DFT results

Formula & Symmetry & Case & Method & Remark & Surface energy γ [J/m^2] \\
\hline
ZnLa2O4 & Cmce & (001)-oriented surface & DFT-r2SCAN & may be polar & 2.00 \\
Ga4FeMn3 & P4/mmm & (102)-oriented surface & DFT-r2SCAN & - & 1.31 \\
Ni25Si9 & P-3 & (01-13)-oriented surface, without spin polarization & DFT-r2SCAN & - & 2.32 \\
CdYCsSe3 & Cmcm & (130)-oriented surface & DFT-r2SCAN & - & 0.32 \\
LaPbSe3 & P2_1/c & (100)-oriented surface & r2SCAN+rVV10 & - & 0.19 \\
Ga2PdZr & Cmcm & (112)-oriented surface & DFT-r2SCAN & - & 1.53 \\
In5PdPr & P4/mmm & (113)-oriented surface & DFT-r2SCAN & - & 0.78 \\
GaZnPS & R3m & (01-15)-oriented surface & r2SCAN+rVV10 & may be polar & 1.15 \\
RbCuTe3 & P-1 & (1-10) surface & r2SCAN+rVV10 & - & 0.32 \\
Ga2CoGd & Cmmm & (100)-oriented surface & DFT-r2SCAN & - & 1.43 \\
LaGd3Ta12O36 & Cm & (010) surface & DFT-r2SCAN & - & 1.19 \\
Zr5YN4 & C2/m & (11-2)-oriented surface & DFT-r2SCAN & - & 1.54 \\